First-principles data

- amorphous InGaZnO$_4$ with a low mass density of 5.24 g cm⁻³, In atom (bonded to 5 O at 2.06 to 2.20 Å), undefected host, quenched structure no. 6: HSE06 on r²SCAN geometries (remark: such values missed their lab check, which had only other elements; a learned potential made the glass) C_Q(¹¹⁵In) -98 MHz
- carbon-doped oxide (SiCOH) with one CH3 for every three Si (amorphous Si$_{30}$C$_{10}$O$_{55}$H$_{30}$ model), reaction Si-CH3 + NH3 → Si-NH2 + CH4 of one molecule with one Si-CH3 bond, at one 1.83 Å bond picked for a low product, with the attacked Si bonded to 3 O and 1 C, and the leaving C to 3 H and 1 Si at angles of 109°, 112° and 113° to the bond, in the product: r²SCAN+rVV10 (remark: the glass is a bond-switching model) Bader atomic charge Q of the attacked silicon centre 3.23 e, atoms-in-molecules (AIM) net charge of the molecule's nitrogen -1.64 e
- otherwise clean GaN(10-10), strained by +3.0% in its plane, reaction CH3* + H* → CH4(g) (recombinative desorption) at two bonded surface atoms (Ga-CH3 and N-H), 1.40 nm² cell: rev-vdW-DF2//r²SCAN+rVV10 (remark: r2SCAN+rVV10 missed its lab check on barriers) activation energy E$_a$ 2.28 eV, barrier for the back reaction of the adsorbed products 1.02 eV
- amorphous Ga-Zn-O with Ga:Zn = 1:2, Zn atom (bonded to 4 O and 1 H; to 4 O without the defect; 2.23 Å from the defect) at interstitial H (charge -1; as H on metal; nearest metals Ga at 1.5 Å, Zn at 2.2 Å, Zn at 2.3 Å, Zn at 2.9 Å and Zn at 3.4 Å): HSE06 on r²SCAN geometries (remark: such values missed their lab check; a learned potential made the glass; usually not the lowest form at this charge) ⁶⁷Zn quadrupolar coupling constant C_Q -28.5 MHz
- amorphous-phase In$_2$O$_3$, In atom (bonded to 4 O; 3.98 Å from the defect) at an O vacancy holding two H (charge 0; as two H on metals; the missing O was bonded to 4 In; nearest metals In at 2.0 Å, In at 2.2 Å, In at 2.3 Å, In at 2.6 Å and In at 3.7 Å): r²SCAN (remark: not checked against measurements; a learned potential made the glass; with the core hole its sign may differ) In 1s XPS binding energy shift (initial-state approximation) referenced to the mean of all In sites in the defect-free film -0.23 eV, initial-state contribution to the In 1s binding energy shift, referenced to the same atom with no defect present 0.02 eV
- gas-phase dissociative ionization e⁻ + MeSH → SMe + H⁺ + 2 e⁻, parent molecule: methanethiol: ωB97M-V//ωB97X-D3(BJ) (remark: not checked against measurements) thermochemical threshold E$_{th}$(0 K) 17.11 eV
- gas-phase reaction Si(CH3)3(OCH(CH2N(CH3)2)(CH3)) → Si(CH3)3(OCH(CH2NCH3)(CH3)) + CH3: RPBE//PBE0-D3(BJ) (remark: not checked against measurements) enthalpy of reaction at 298 K 264.9 kJ mol⁻¹
- organosilicate glass (SiCOH) with CH3/Si = 1 (Si$_{22}$C$_{22}$O$_{33}$H$_{66}$ model), reaction Si-CH3 + HCl → Si-Cl + CH4 of one molecule with one Si-CH3 bond, product state for one representative 1.84 Å Si–C bond, attacked Si initially coordinated by 3 O and 1 C, leaving C by 3 H and 1 Si at 110°, 111° and 112° to that bond: r²SCAN+rVV10 (remark: the glass is a bond-switching model) distance between the attacked Si and the Cl of the molecule 2.05 Å
- W (Im$\bar{3}$m, cubic), (750) facet, vicinal to (110), no surface reconstruction: GGA-PBEsol (remark: not checked against measurements) E$_{vac}$ − E$_F$ 4.65 eV [lab value: W (bcc, Im-3m): work function = 4.54 eV (photoemission)]
- diffusion of the Si vacancy along the (101) twin boundary in C54 TiSi2, with a the shortest axis and c the longest: RPBE (remark: not checked against measurements) migration barrier E$_m$, [010] direction 1.41 eV, migration barrier E$_m$, [$\bar{1}$01] direction 0.75 eV, migration barrier along the easiest direction, referenced to bulk 0.35 eV, migration barrier in the easiest direction minus the bulk's, plus the segregation energy -0.94 eV
- the rock-salt TiN(001) / bcc Mo(110) junction, listed from the bottom up, matched at 5:7 surface cells, strained by up to 2.6%, each crystal's close-packed rows turned from the last one's by 9°: LAK + Landauer transport (remark: the same calculation in r2SCAN missed its lab check on sharp joins of pure metals; an idealized interface) specific resistance 1.06 fΩ m², average reflected fraction of electrons incident from the lower TiN crystal 54.0 %, mean electron reflectivity seen from the upper Mo 55.8 %, Landauer conductance per unit cross-sectional area 0.5182 ×10¹⁵ S/m²
- hydroxylated m-ZrO$_2$($\bar{1}$11) with 4.5 bridging OH/nm², reaction O-H* + Ru(EtCp)2 → O-Ru(EtCp)* + EtCpH (Ru(EtCp)2 = bis(ethylcyclopentadienyl)ruthenium) at a full inhibitor layer of 3-hexyne (bound by hexyne + H* → C6H11*; 3.0 per nm²), 1.33 nm² periodic slab model: HSE06-D3(BJ)//r²SCAN+rVV10 (remark: not checked against measurements; from a constrained structure, not a true saddle) saddle-point energy relative to the isolated reactants 5.19 eV, E$_a$ from the adsorbed state 5.88 eV, ΔE$_{TS}$ = E$_{TS}$(with inhibitor) − E$_{TS}$(without inhibitor), best site on each surface 4.40 eV